{"formula": "a shorted capacitor of monoclinic (P21/c) HfO2 (001) between W(110) electrodes", "case": "8 cation planes thick, clamped to the polar phase's lattice, twofold axis a along the polar phase's long axis, bcc W strained to fit the film, abrupt single-domain model", "xc": "RPBE on r2SCAN+rVV10 geometries", "remark": "not checked against measurements", "E(capacitor) − E(same capacitor, polar film) [meV per formula unit]": -56, "part of the energy relative to the polar capacitor that comes from the two interfaces and the field [J/m²]": 0.20}